{"compound": "NiHfAs", "space_group": "#187", "method": "r2SCAN meta-GGA", "N(EF) with SOC [per eV per atom]": 0.59}
{"compound": "In2PdIrSr", "space_group": "#129", "method": "r2SCAN meta-GGA", "unscreened free-carrier plasma energy ħω_p [eV]": 4.38, "minimum unscreened plasma energy over polarizations [eV]": 3.64, "lowest plasmon energy ħω_pl [eV]": 11.17, "plasmonic figure of merit −ε′/ε″ at 633 nm": 0.55, "solar absorptance of an opaque sample [%]": 35, "daylight transmittance of a 10 nm film [%]": 33}